Calculated properties

Within HSE06 hybrid DFT, Zr5Ga2C3 in C2/m is found to have a density of states within about 0.4 eV of the Fermi energy of 0.244 states/eV per atom.
Zn substituting for Co in CsCo2Se2 in I4/mmm (25% Zn) was studied in r2SCAN meta-GGA (remark: doubtful), where its atomic volume change ΔΩ/Ω_0 equals 2.602 %.
ScGa2F9 in P-3m1 was studied in r2SCAN meta-GGA (remark: doubtful: the cell and its end members may not have kept one structure), where its enthalpy of mixing ΔH_mix from the Pm-3m end members ScF3 and GaF3 equals -7.403 meV/atom.
Within DFT (PBEsol), a neutral fluorine monovacancy in LiF2H in #194 (calculated in a cell of 32 atoms) is found to have a calculated HOMO-LUMO gap of 1.931 eV.
Within DFT (PBEsol), chromium at the tantalum position in TaMoSi2C4 in #156 (1 out of 4) is found to have a density of states within about 0.4 eV of the Fermi energy of 0.369 states/eV per atom, a degree of spin polarisation around E_F of 1.90 %, a M_tot per cell of 0.851 μ_B and a maximum local spin moment of 0.466 μ_B.
Within r2SCAN meta-GGA, the (0001) face of Co3Zn2Ge2 in #166 (6.4 Å thick) is found to have a calculated energy band gap of 0.00 eV.
Within r2SCAN meta-GGA, the (0001) face of Nb3C2 in #167 (12.5 Å thick) is found to have a density of states within about 0.2 eV of the Fermi energy of 0.485 states/eV per atom.
CaGa2SnO6 in R-3 was studied in HSE06 hybrid DFT, where its effective mass of electrons equals 0.36 m_e.
Within HSE06 hybrid DFT, Ca3Pd4Bi2 in #12 is found to have a calculated energy band gap of 0.00 eV.
Zr5Al3N in #193 was studied in DFT-LDA, where its density of states within about 0.4 eV of the Fermi energy equals 0.729 states/eV per atom.
Within r2SCAN+rVV10, the (111) face of Rb2RuI6 in #225 (12.7 Å thick) is found to have an electron work function of 5.47 eV.
Within DFT (PBEsol), phosphorus at the oxygen position in calcite calcium carbonate (1 out of 24) is found to have a M_tot per cell of 1 μ_B and a maximum local spin moment of 0.222 μ_B.